Calculated properties

When clean, flat fcc Ir(310) surface ((1×1) surface cell) is calculated with DFT-r2SCAN, the relaxation of the top interlayer spacing (negative if it contracts) is -11.6 %.

When fcc Rh(221) with a flat, clean surface (primitive surface cell) is calculated with DFT-r2SCAN, the relaxation of the top interlayer spacing (negative if it contracts) is -8.6 %.